Computed values

According to r²SCAN+rVV10, the reaction O-H* + Ru(tmm)(CO)3 → O-Ru(CO)3(tmm·H)* (Ru(tmm)(CO)3 = tricarbonyl(trimethylenemethane)ruthenium) at a full inhibitor layer of trimethoxy(propyl)silane (bound by Si(nPr)(OMe)3 + H* → SiC5H13O2* + CH4O; 2.8 per nm²), less one molecule per cell, on amorphous SiO2 with 4.1 OH per nm² (1.45 nm² cell) (remark: an unconfirmed saddle; one patch of a glass that a learned potential made; the slab has a lower form) has a Bader net atomic charge of the reacting O at the saddle point of -1.42 e, a Bader net atomic charge of the reacting H at the saddle point of 0.50 e, a Bader net atomic charge of the reacting Ru at the saddle point of 1.02 e and a Bader net atomic charge of the reacting C at the saddle point of -0.18 e.